DFT results

Formula & Symmetry & Theory & Remark & Result \\
\hline
V$_{2}$ScGe & No. 86 & DFT-r2SCAN & - & largest atomic moment 2.00 μB; magnetisation 0.00 T; size of the spin polarisation at Fermi level 0.00 % \\
vanadium(III) oxide hydroxide & No. 7 & r²SCAN+U & - & largest atomic moment 1.50 μB; magnetisation 0.00 T; lead of parallel spins over the best other order -13 meV per magnetic atom \\
VSn$_{2}$O$_{5}$ & No. 14 & r²SCAN+U+rVV10 & - & largest atomic moment 1.43 μB; lead of parallel spins over the best other order -24 meV per magnetic atom \\
Pt$_{3}$MoP$_{5}$ & No. 147 & r²SCAN+rVV10 & - & largest atomic moment 0.92 μB; magnetisation 0.04 T; size of the spin polarisation at Fermi level 10 %; lead of parallel spins over the best other order 14 meV per magnetic atom \\
Fe$_{3}$AgS$_{5}$ & No. 4 & DFT-r2SCAN & - & largest atomic moment 3.39 μB; magnetisation 0.00 T; lead of parallel spins over the best other order -525 meV per magnetic atom \\
CrTi$_{3}$C & No. 129 & DFT-r2SCAN & the magnetic order is undecided & largest atomic moment 1.88 μB; magnetisation 0.00 T; size of the spin polarisation at Fermi level 0.00 % \\
Ge$_{2}$RuO$_{6}$ & No. 162 & DFT-r2SCAN & the magnetic order is undecided & largest atomic moment 1.12 μB; magnetisation 0.00 T; size of the spin polarisation at Fermi level 0.00 % \\
Al$_{2}$MnCaO$_{6}$ & No. 12 & r²SCAN+U & - & largest atomic moment 2.64 μB; magnetisation 0.00 T; lead of parallel spins over the best other order -1 meV per magnetic atom \\
tavorite-type lithium nickel fluorosulfate & - & r²SCAN+U & - & largest atomic moment 1.73 μB; magnetisation 0.00 T; lead of parallel spins over the best other order -7 meV per magnetic atom \\
FeCrO3 & R-3 & r²SCAN+U & - & largest atomic moment 4.00 μB; magnetisation 0.66 T; lead of parallel spins over the best other order -163 meV per magnetic atom \\
CdScCeH$_{7}$ & No. 1 & r²SCAN+rVV10 & the magnetic order is undecided & largest atomic moment 0.84 μB; magnetisation 0.11 T; size of the spin polarisation at Fermi level 90 %; lead of parallel spins over the best other order 0.0 meV per magnetic atom \\
Ge3MoO6 & P-31c & r²SCAN+U & - & largest atomic moment 1.67 μB; magnetisation 0.00 T; lead of parallel spins over the best other order -407 meV per magnetic atom \\
SrV3NSe4 & C2/m & DFT-r2SCAN & - & largest atomic moment 1.55 μB; magnetisation 0.00 T; lead of parallel spins over the best other order -17 meV per magnetic atom \\
HfFeMnN$_{3}$ & No. 160 & DFT-r2SCAN & - & largest atomic moment 3.18 μB; magnetisation 0.00 T; size of the spin polarisation at Fermi level 100 % \\
MoRbO$_{2}$ & No. 166 & r²SCAN+U & - & largest atomic moment 1.80 μB; magnetisation 0.00 T; lead of parallel spins over the best other order -39 meV per magnetic atom \\
Cr$_{3}$NaK$_{2}$H$_{12}$ & No. 15 & r²SCANh & - & largest atomic moment 2.14 μB; magnetisation 0.00 T; lead of parallel spins over the best other order -88 meV per magnetic atom \\